Calculated properties

crystal; space group; theory; bulk modulus [GPa]
Sr2AuAl; Amm2; MACE-MPA-0 (machine-learned potential); 29